Calculated properties

[transition-state theory on HSE06-D3(BJ)//r²SCAN+rVV10] amorphous HfO2 with 6.7×10¹⁴ OH/cm², reaction O-H* + Hf(NEtMe)4 → O-Hf(NEtMe)3* + HNEtMe (Hf(NEtMe)4 = tetrakis(ethylmethylamido)hafnium) at a full inhibitor layer of (dimethylamino)trimethylsilane (bound by SiMe3(NMe2) + H* → SiC3H9* + C2H7N; 2.5 per nm²), 10 Pa gas pressure, 1.19 nm² cell (remark: not checked against measurements; a surface atom is drawn up, over an unknown barrier; one patch of a glass that a learned potential made; other bonds change too; with estimated vibrations): log10 of the rate coefficient for desorption of the gaseous product in s⁻¹ at 250 °C = 11.4